bare Mo(110), tetrakis(dimethylamido)hafnium adsorbed on a full inhibitor layer of bis(dimethylamino)dimethylsilane (bound by SiMe2(NMe2)2 → SiC6H17N2* + ½ H2; 2.0 per nm²), 1.54 nm² cell, gas at 10 Pa | transition-state theory on rev-vdW-DF2//r2SCAN+rVV10 (remark: not checked against measurements; with estimated vibrations) | log10 of the equilibrium fractional coverage of the molecular (non-dissociated) precursor state at 250 °C, ignoring its reactions -10.7
amorphous SiO2 surface with an OH density of 4.1 nm⁻², MoOF4 adsorbed on a full inhibitor layer of acetic acid (bound by AcOH + OH* → C2H3O2* + H2O; 3.4 per nm²), cell footprint 1.45 nm², gas pressure set to 10 Pa | transition-state theory on optB88-vdW//r2SCAN+rVV10 (remark: not checked against measurements; one patch of a glass that a learned potential made; the slab has a lower form; with estimated vibrations) | log10 of the equilibrium fractional coverage of the molecular (non-dissociated) precursor state at 400 °C, ignoring its reactions -5.7